rev-vdW-DF2//r2SCAN+rVV10 run on Si(100)-(2×1) slab fully Cl-capped at the dimers, one Cl per dimer atom, etch step (*Ge)2(*SiCl)SiCl + Cl(g) → (*Ge)(*SiCl)SiCl2 + *Ge• (Cl• breaking the Si-Ge back bond, from the Si side; Ge in place of two of the site's Si neighbours), 1.18 nm² supercell (remark: not checked against measurements; without the halogen atom's spin-orbit coupling) finished: adsorption energy before reaction (negative if bound) = -0.42 eV
HSE06-D3(BJ)//r2SCAN+rVV10 with a ωB97M-V cluster correction run on α-cristobalite SiO2(101) slab with 4.9 single Si–OH groups per square nanometer of surface, reaction O-GeH3* + H2O → O-GeH2(OH)* + H2 (co-reactant's ligand exchange; following O-H* + Ge2H6 → O-GeH3* + GeH4; the grafted Ge is bonded to one O of the surface; GeH3 = germyl), cell area 1.63 nm² (remark: not checked against measurements) finished: reactant adsorption energy (negative if bound) = -0.69 eV, reaction energy after byproduct desorption, relative to the separated reactants = -0.52 eV, E(adsorbed products before desorption) − E(separated reactants) = -0.62 eV, ΔE_des (gaseous product) = 0.10 eV
r2SCAN+rVV10 run on Ge(110) with a monolayer of H (one on each outermost Ge atom), etch step (*Ge)(*GeH)Ge(OH)2 + HF(g) → (*Ge)GeF(OH)2 + *GeH2 (HF breaking the Ge-Ge chain bond; once the site has reacted with 1 H2O), cell area 1.36 nm² (remark: not checked against measurements) finished: reactant adsorption energy (negative if bound) = -0.63 eV, ΔE_rxn from isolated reactants to product = 0.20 eV, product energy relative to the separated reactants at the best site found = -0.11 eV
r2SCAN+rVV10 run on NH2/NH-terminated β-Si3N4(0001) (6.0 and 6.0 nm⁻², respectively), reaction N-H* + Zr(OMe)4 → N-Zr(OMe)3* + MeOH (first ligand exchange), cell area 1.50 nm² (remark: not checked against measurements) finished: reactant adsorption energy (negative if bound) = -1.19 eV, reaction energy after byproduct desorption, relative to the separated reactants = 0.23 eV, reaction energy at the best site found, after byproduct desorption and relative to the separated reactants = -0.45 eV, E(adsorbed products before desorption) − E(separated reactants) = -0.71 eV, ΔE_des (gaseous product) = 0.94 eV